Simulation summary

vdW-DF-C09 run on SnZrSe4 (P2/m), substitutional Nb on the Sn site (Nb(Sn)), sublattice concentration 1/4 (remark: doubtful: it includes the strain energy of another functional's geometry) finished: substitution energy E_sub = -1.7 eV
r²SCAN run on SnHfO4 (Pmn2_1), substitutional Bi on the Sn site (Bi(Sn)), sublattice concentration 1/4 (remark: doubtful: it includes the strain energy of another functional's geometry) finished: substitution energy E_sub = 3.3 eV
PET-OMat-S (machine-learned potential) run on SnSi2CGe2 (P1), substitutional N on the C site (N(C)) (3-fold site), sublattice concentration 1/6 finished: substitution energy E_sub = -1.2 eV
PBE+D3(BJ) run on SnTaSe4 (P-3m1), substitutional Sb on the Ta site (Sb(Ta)), sublattice concentration 1/4 finished: substitution energy E_sub = 1.3 eV